Calculated properties

1. potassium strontium protactinium selenide (K₂SrPaSe₄) (P2/m): r2SCAN+rVV10 occupation n_3p per K atom 6.0, potassium 3p band centre (filled states only, valence band top at zero) -14.43 eV, occupation n_6d per Pa atom 2.4, occupation n_5f per Pa atom 1.8, protactinium 5f band centre (filled states only, valence band top at zero) -0.94 eV, occupation n_4p per Se atom 4.9
2. potassium scandium uranium sulfide (K₂Sc₂US₆) (C2/m): HSE06 computed smallest direct band-gap energy Eg,dir 2.64 eV
3. Fe₃(PO₄)₄ (P2₁/c): HSE06 max abs(m) in Fe atomic spheres 3.86 μ_B, max abs(m) in O atomic spheres 0.17 μ_B
4. zirconium copper indium nitride (Zr₄CuInN₂) (P6̄m2): r2SCAN colour parameter L* 75, CIELAB a* (+ red, − green) 1, CIE b* -1, C*ab 1
5. CuPtSbO₆ (P3̄1c): r2SCAN volume 10.9 Å³/atom
6. intermetallic Ni₂Rh₅Pt (I4/mmm): r2SCAN D(EF) 0.97 per eV per atom
7. Zr2GaN (P63/mmc): r2SCAN colour parameter L* 79, CIELAB a* (+ red, − green) -2, CIE b* -2, C*ab 3
8. magnesium zirconium germanide (MgZr₂Ge₂) (P4/mbm): r2SCAN ε2^inter(3 eV) 16, ε2^inter(5 eV) 12
9. RaSi₆N₈ (Imm2): r2SCAN me* along a 1.0 mₑ, effective electron mass in the b direction 1.2 mₑ, me*[001] 1.8 mₑ
10. Ba2SbO5 (Pnma): r2SCAN occupation n_5p per Ba atom 5.9, Ba 5p-band center vs. EF (occupied states) -10.42 eV, occupation n_5s per Sb atom 0.7, Sb 5s-band center vs. EF (occupied states) -7.26 eV, occupation n_5p per Sb atom 1.0, Sb 5p-band center vs. EF (occupied states) -3.94 eV
11. CaEu2OsO6 (P21/c): r2SCAN modulus of the Eu atomic spin moment with SO coupling 6.27 μ_B, modulus of the Os atomic spin moment with SO coupling 1.33 μ_B, total spin moment M_spin with spin–orbit coupling (SOC) 10.05 μB per formula unit
12. indium niobium vanadium chloride (In₂Nb₆VCl₁₈) (R3̄): r2SCAN+U conduction-band effective mass parallel to the ab plane 16 mₑ, me*[001] 15 mₑ